Computed values

rhombohedral CaAu₃Ta₉Nb₂O₃₀ (R3, rhombohedral); DFT (r2SCAN); formation energy per atom -2.8 eV/atom
tetragonal RbAl₆O₂N₅ (P-4m2, tetragonal); hybrid DFT (HSE06); calculated E_gap 4.8 eV
monoclinic TlV₈Se₁₄S₂ (P2/m, monoclinic); DFT (r2SCAN); calculated E_gap 0.0 eV
cubic Zr₃GeO₈ (P-43m, cubic); hybrid DFT (HSE06); calculated E_g (direct) 5.74 eV; calculated E_g^SOC 5.70 eV
triclinic La₂Y₆₈Hf₃Mo₁₁O₁₄₄ (P1, triclinic); Slack's formula on r2SCAN's elastic constants; Slack-model lattice thermal conductivity κ_L at 300 K 1.1 W m⁻¹ K⁻¹
bismite (bismuth oxide); hybrid DFT (HSE06); formation energy per atom -1.1 eV/atom [experiment: formation enthalpy = -574 kJ/mol (monoclinic, 298 K)]
cubic Mn₆TiO₈ (Fm-3m, cubic); hybrid DFT (HSE06); magnetic moment 0.0 μB/atom
Mn2GeC (P63/mmc), (10-10) surface; DFT (r2SCAN); surface energy 1.4 J/m2